{"formula": "bare Mo(110)", "case": "surface Mo atom (bonded to 10 Mo, and to 2 C of the adsorbate; 0.1 Å above the adsorbate-free surface's top heavy atom; one of 2 alike) beside intact adsorbed HfCp2Me2, coverage 0.89 per nm²", "xc": "RPBE ΔSCF on r2SCAN+rVV10 geometries", "remark": "its lab check passed, but had no case like this; partly dissociated, with a bond stretched by over 18%; at best metastable, as a reacted form is lower", "Mo 3d5/2 binding energy (referenced to the Fermi level, calibrated to one measured line) [eV]": 227.85, "Mo 3d5/2 binding energy shift relative to the substrate peak [eV]": -0.05}